First-principles data

With WC, we obtain for SrCa2Ni9 (R-3m) a magnetization M of 0.19 μB per atom. Calculations on orthorhombic intermetallic Fe$_{5}$Co$_{5}$PtNi (Imm2) (+1% biaxial strain in the (001) plane) with DFT (PBEsol) yield a V/N of 11.4 Å^3/atom. Calculations on hexagonal Ru$_{3}$Zr$_{3}$Si$_{2}$Ge (P$\bar{6}$) with HSE06 hybrid DFT (remark: doubtful: it includes the strain energy of another functional's geometry) yield an energy difference ΔE with respect to the P$\bar{6}$2m arrangement having 50% dissimilar-atom pairs of -55.96 meV per atom. Calculations on Zn4HfGeO8 (C2/m) with HSE06+BSE yield a spectral reflectance at 589 nm of 11.80 % and a refractive index at 589 nm of 2.046. Calculations on rhombohedral palladium platinum silicide PdPt$_{2}$Si$_{4}$ (R$\bar{3}$m) with v2-sregTM yield a near-Fermi-level density of states (DOS, window half-width ≈ 0.2 eV) of 0.330 states/eV per atom. Calculations on Ca2MgSe3 (Immm) with HSE06 hybrid DFT yield a computed VBM–CBM gap of 3.25 eV. With SCAN, we obtain for trigonal intermetallic VMo$_{2}$ (P$\bar{3}$m1) an E$_{f}$ of -0.12 eV atom⁻¹. With DFT-LDA, we obtain for tetragonal intermetallic TiAuAg (I4mm) a magnetization M of 0.00 μB per atom. With r2SCAN+rVV10, we obtain for monoclinic intermetallic La$_{3}$Cu$_{2}$Sn$_{4}$ (C2/m) a near-Fermi-level density of states (DOS, window half-width ≈ 0.2 eV) of 0.419 states/eV per atom. Calculations on hexagonal gallium(III) selenide (P6$_{1}$) with B1WC yield a computed VBM–CBM gap of 1.90 eV. Measurements on Ga2Se3 (phase not stated) find a band gap of 2.0 eV. Calculations on VRuCoAl (P4mm) with PET-OMat-S (machine-learned potential) yield a Voigt–Reuss–Hill shear modulus of 99.40 GPa, a Young's modulus (Voigt–Reuss–Hill average) of 255.6 GPa, a stiffness matrix element C11 of 317.4 GPa, a stiffness matrix element C12 of 136.7 GPa, a stiffness matrix element C13 of 145.1 GPa and a stiffness matrix element C33 of 298.3 GPa. Calculations on rhombohedral lutetium indium selenide LuInSe$_{2}$ (R$\bar{3}$m) with DFT (PBEsol) yield a stiffness matrix element C13 of 29.23 GPa, a stiffness matrix element C33 of 86.68 GPa, a stiffness matrix element C44 of 29.26 GPa, a Hill-averaged Poisson ratio of 0.250, a longitudinal sound speed in the polycrystalline material of 3.351 km/s and a transverse sound velocity v$_{t}$ of the polycrystalline aggregate of 1.934 km/s. Calculations on tetragonal intermetallic V$_{7}$Rh (I4/mmm) with LDA (VWN) yield a near-Fermi-level density of states (DOS, window half-width ≈ 0.2 eV) of 0.869 states/eV per atom. Calculations on orthorhombic In$_{2}$SnGeGa$_{2}$Te$_{6}$ (Amm2) with r2SCAN meta-GGA yield a near-Fermi-level density of states (DOS, window half-width ≈ 0.4 eV) of 0.387 states/eV per atom. Calculations on monoclinic zirconium titanium tin sulfide ZrTiSn$_{2}$S$_{8}$ (C2/m) with r2SCAN meta-GGA yield a computed smallest direct gap of 0.511 eV. Calculations on AlVTa2O8 (I-4) with r2SCAN meta-GGA yield a V/N of 9.9 Å^3/atom. With r2SCAN meta-GGA, we obtain for MnRu4Pb3 (I4/mmm) a V/N of 17.0 Å^3/atom. With r2SCAN meta-GGA, we obtain for Nb3Mn5Co3Al (P3m1) an E$_{f}$ of 0.01 eV atom⁻¹. Calculations on orthorhombic thiocyanogen (P2$_{1}$2$_{1}$2$_{1}$) with HSE06+D3(BJ) yield a computed smallest direct gap of 3.720 eV. Calculations on trigonal MoTaSi$_{3}$C$_{5}$ (P3m1) with DFT (PBEsol) yield a near-Fermi-level density of states (DOS, window half-width ≈ 0.2 eV) of 0.315 states/eV per atom. With DFT-LDA, we obtain for scheelite-type calcium selenate a V/N of 11.8 Å^3/atom. With PET-OMAD-S (machine-learned potential), we obtain for rhombohedral ZrVCN (R3m) a min. optical phonon freq. at Γ (imag. as negative) of 176.4 cm-1. Calculations on hexagonal intermetallic Ni$_{3}$InSn$_{2}$ (P6/mmm) with DFT (PBEsol) yield a lattice parameter a of 5.253 Å, a lattice constant c of 4.215 Å, a ρ$_{calc}$ of 8.710 g/cm^3 and an average nearest-neighbor distance ⟨d$_{NN}$⟩ of 2.601 Å. With DFT (PBEsol), we obtain for tetragonal cadmium nitride Cd$_{4}$N$_{3}$ (I4/mmm) a V/N of 14.6 Å^3/atom.